Within r²SCAN+rVV10, the (211) facet of cubic BAs (F-43m) (remark: may be polar) is found to have a surface energy of 2.12 J/m2. The (11-2) facet of monoclinic Cs<sub>4</sub>InSn<sub>2</sub>Bi (C2/c) was studied in DFT-r2SCAN (remark: may be polar), where its surface energy equals 0.20 J/m2. Within DFT-r2SCAN, the (111) facet of half-Heusler TiNiSn (spin polarisation off) is found to have a surface energy of 1.86 J/m2. The (100) facet of orthorhombic Fe<sub>5</sub>Si<sub>3</sub> (Cmmm) was studied in DFT-r2SCAN, where its surface energy equals 2.02 J/m2. Within r²SCAN+rVV10, the (20-21) facet of hexagonal Cu<sub>3</sub>P (P6<sub>3</sub>cm) is found to have a surface energy of 1.19 J/m2. Within DFT-r2SCAN, the (11-2) facet of monoclinic Al<sub>2</sub>Ge<sub>2</sub>O<sub>7</sub> (C2/c) is found to have a surface energy of 1.41 J/m2. The (21-31) facet of rhombohedral Hf<sub>3</sub>Ta<sub>3</sub>Bi<sub>2</sub> (R32) was studied in DFT-r2SCAN, where its surface energy equals 1.49 J/m2. Within DFT-r2SCAN, the (11-1) surface of BaAg2Te2O8 (C2) (remark: perhaps lowered by a distortion) is found to have a surface energy of 0.46 J/m2. Within r²SCAN+rVV10, the (110) facet of cubic ordered Mg<sub>0.125</sub>Hg<sub>0.875</sub>Te (F-43m) is found to have a surface energy of 0.28 J/m2. The (1-12) facet of triclinic Co<sub>3</sub>NiAlSi<sub>3</sub> (P1) (spin polarisation off) was studied in DFT-r2SCAN, where its surface energy equals 2.16 J/m2. The (11-1) facet of monoclinic La<sub>5</sub>Ta<sub>2</sub>O<sub>12</sub> (C2/m) was studied in DFT-r2SCAN, where its surface energy equals 0.95 J/m2. The (111) facet of orthorhombic PbHfF<sub>6</sub> (Cmme) was studied in DFT-r2SCAN, where its surface energy equals 0.41 J/m2. Within DFT-r2SCAN, the (100) facet of orthorhombic CsSrI<sub>3</sub> (Pnma) is found to have a surface energy of 0.19 J/m2. Within DFT-r2SCAN, the (331) facet of cubic WRe (Fd-3m) is found to have a surface energy of 3.40 J/m2. Within DFT-r2SCAN, the (105) surface of Co5SiB2 (I4/mcm) is found to have a surface energy of 2.56 J/m2. The (102) facet of tetragonal ordered AuGa<sub>1.5</sub>Al<sub>0.5</sub> (P4/mmm) was studied in DFT-r2SCAN, where its surface energy equals 0.95 J/m2.